{"compound": "clean RuO2(110) surface", "system": "etch step CHF3(g) → CHF2 (on 1 O and 1 Ru) + F (on 1 Ru) (CHF3 breaking its C-F bond), 1.18 nm² surface cell", "method": "r2SCAN+rVV10", "remark": "r2SCAN+rVV10's magnetism here may be an artefact", "transition-state Bader charge of the reacting Ru atom [e]": 1.91, "transition-state Bader charge of the reacting C atom [e]": 1.62, "transition-state Bader charge of the reacting F atom [e]": -0.65}